First-principles data

Compound, System, Functional, Remark, Result
"MFM capacitor at 0 V (ferroelectric: tetragonal P4mm BaTiO3 (001), both electrodes: Pt (001))", "16 cation planes thick, ending in TiO2 below and BaO above, fcc Pt strained to fit the film, abrupt single-domain model, polarized toward the top interface, reached by spontaneous reversal from the opposite polarity, planes counted from the interface that the polarization points away from", r²SCAN+rVV10, not checked against measurements, Fermi-level density of states of cation layer 13 0.00063 per eV per cation; Fermi-level density of states of cation layer 14 0.00013 per eV per cation; Fermi-level density of states of cation layer 15 0.010 per eV per cation; Fermi-level density of states of cation layer 16 0.016 per eV per cation
B-tantalum pentoxide, "S substitutional on O (SO), 4e Wyckoff site, 2 Ta neighbours, mean distance 1.91 Å", DFT-HSE06, -, "d_NN(S–O) at q = +6 1.53 Å; Δr(S) from the lattice site, q = +6 2.07 Å; d_NN(S–Ta) at q = 0 2.33 Å; Δr(S) from the lattice site, q = 0 0.58 Å; d_NN(S–Ta) at q = -1 2.31 Å; Δr(S) from the lattice site, q = -1 0.67 Å"